Computed values

Q: What does r2SCAN give for Al1 Zn2 Zr3 (P4/mmm)?
A: The computed energy gap is 0.00 eV.

Task: estimate the HSE06 result for La1 Ni1 P1 (P-6m2).
Answer: computed energy gap 0.00 eV

Q: What does HSE06 give for Ca2 Cu1 Li7 N4 (Imm2)?
A: The computed energy gap is 1.39 eV.

Task: estimate the r2SCAN result for CoRu3 (Pmmn).
Answer: computed energy gap 0.00 eV

Task: estimate the r2SCAN result for Hf1 Ni2 Si1 (P63/mmc).
Answer: computed energy gap 0.00 eV

Q: What does r2SCAN+rVV10 give for Al2 As3 Rb3 (P21/m)?
A: The computed energy gap is 1.78 eV.

Q: What does HSE06 give for La6 Pt1 S3 Se2 (C2/m)?
A: The computed energy gap is 0.00 eV.

Task: estimate the GW (G0W0 from r2SCAN) result for Ba1 Ca2 O8 V2 (R-3).
Answer: computed energy gap 6.16 eV